crystal, symmetry, method, width of hyperbolic range [eV], mean interband ε2 from 800 to 2500 nm
intermetallic Y₃Cu₄Au₂, C2/m, DFT-r2SCAN, 0.00, 42